Simulation summary

Formula	Case	Method	Remark	¹⁷O quadrupolar coupling constant C_Q [MHz]
amorphous InGaZnO4	O atom (bonded to 2 In and 2 Ga at 1.87 to 2.38 Å), defect-free, quenched sample 3	LAK on r2SCAN geometries	such values missed their lab check; a learned potential made the glass	-1.63